Computed values

In₂Bi₂Se₅ (P-3m1), V_Se× defect (next to 6 In), 36-atom host supercell | r²SCAN+D3(BJ) | mean outward shift of the defect site's first shell of neighbours: -0.228 Å | largest shift of a host atom: 0.953 Å
Ba3ZrTi2O9 (Amm2), neutral O vacancy (next to 2 Ti), 30-atom cell | DFT (r2SCAN) | mean outward shift of the defect site's first shell of neighbours: 0.078 Å | largest shift of a host atom: 0.079 Å
Ba₃Ti₂InO₉ (P-3m1), V_O× defect (next to 1 In and 1 Ti), 30-atom host supercell | DFT (r2SCAN) | mean outward shift of the defect site's first shell of neighbours: 0.239 Å | largest shift of a host atom: 0.318 Å
CaNi8 (I4/mmm), neutral Ni vacancy (next to 2 Ca and 10 Ni), 27-atom cell | DFT (r2SCAN) | mean outward shift of the defect site's first shell of neighbours: -0.022 Å | largest shift of a host atom: 0.284 Å
Ti3Mo2Si3 (Amm2), neutral Ti vacancy (8-fold site), 32-atom cell | DFT (r2SCAN) | mean outward shift of the defect site's first shell of neighbours: -0.101 Å | largest shift of a host atom: 0.239 Å
Cd₄HgSeTe₄ (Cm), V_Cd× defect (next to 1 Se and 3 Te), 30-atom host supercell | DFT (r2SCAN) | mean outward shift of the defect site's first shell of neighbours: -0.227 Å | largest shift of a host atom: 0.264 Å
In₆GaSn₂ (C2/m), V_Sn× defect, 27-atom host supercell | DFT (r2SCAN) | mean outward shift of the defect site's first shell of neighbours: -0.169 Å | largest shift of a host atom: 0.474 Å
In₅AlAs₂Sb₄ (P1), As_Sb× defect (site 4 of 4), 36-atom host supercell | DFT (r2SCAN) | mean outward shift of the defect site's first shell of neighbours: -0.145 Å | largest shift of a host atom: 0.160 Å